Simulation summary

GGA-PBEsol run on In2Al3As4Sb (Cm), cell parameters taken from Ga2Al3As4Sb finished: electron effective mass = 0.08 electron masses
LDA run on Cu3In (P-3m1), at 2 GPa finished: change in volume = -1.572 %